DFT-HSE06 predicts that the (100) surface of Al3O3N (Pnma) (ending in half a plane of Al2O2 over AlON, from the bulk band edges) has a VBM depth below vacuum of 6.5 eV.
DFT-HSE06 gives the (20-1) surface of TeSe2 (C2) (ending in half a plane of Te over Se, from the bulk band edges) a VBM depth below vacuum of 5.1 eV.
DFT-r2SCAN gives a (100)-oriented surface of AgB3O5 (Pna21) (O-terminated, with O and B beneath, from the bulk band edges) a VBM depth below vacuum of 8.0 eV.
r2SCAN+U predicts that a (001)-oriented surface of H3O8VY3 (P21/m) (terminated by 2 O, with 3 H beneath, from the bulk band edges) has a VBM depth below vacuum of 3.8 eV.
DFT-r2SCAN predicts that a (100)-oriented surface of HgP2 (Pna21) (Hg-terminated, with P beneath, from the bulk band edges) has a VBM depth below vacuum of 4.9 eV.
DFT-HSE06 gives a (331)-oriented surface of Mg2Si (Fm-3m) (Mg-terminated, with Si beneath, from the bulk band edges) a VBM depth below vacuum of 3.9 eV.
DFT-r2SCAN gives the (102) surface of BiCuOSe (P4/nmm) (ending in CuO over Se, from the bulk band edges) a VBM depth below vacuum of 4.5 eV.
DFT-HSE06 predicts that a (010)-oriented surface of Br2Cs2MnO6V2 (Cmm2) (O-terminated, with Cs beneath, from the bulk band edges) has a VBM depth below vacuum of 5.7 eV.
DFT-HSE06 predicts that a (10-12)-oriented surface of KMo2O8Sc (P-3m1) (terminated by a half layer of O, with a half layer of O and MoO2 beneath, from the bulk band edges) has a VBM depth below vacuum of 8.8 eV.
DFT-HSE06 predicts that the (10-1) surface of CsOH·3H2O (P21/c) (ending in H over CsH, from the bulk band edges) has a VBM depth below vacuum of 6.8 eV.
DFT-HSE06 predicts that the (10-11) surface of Zr2Ru3Sb2 (R3m) (ending in half a plane of Sb over Ru, Zr, Ru, Sb and Ru, from the bulk band edges) has a VBM depth below vacuum of 4.1 eV.
DFT-HSE06 gives a (110)-oriented surface of BeHgS2 (Pna21) (Hg-terminated, with S beneath, from the bulk band edges) a VBM depth below vacuum of 6.6 eV.
DFT-HSE06 gives a (100)-oriented surface of Ca2O12Si4Zr (P21/m) (Ca-terminated, with 4 O, 4 Si, 2 O, O, O, 4 O and Ca2Zr2 beneath, from the bulk band edges) a VBM depth below vacuum of 9.3 eV.
r2SCAN+U predicts that the (211) surface of La2MoO5 (I4/m) (ending in 4 O over MoO, from the bulk band edges) has a VBM depth below vacuum of 5.0 eV.
DFT-r2SCAN predicts that the (100) surface of PbTeO3 (P41) (ending in O over O and Pb2Te2, from the bulk band edges) has a VBM depth below vacuum of 5.8 eV.
DFT-r2SCAN predicts that the (001) surface of Bi2Te2O5(TeO3)2 (P21/c) (ending in O over half a plane of Te4O2 and O, from the bulk band edges) has a VBM depth below vacuum of 5.5 eV.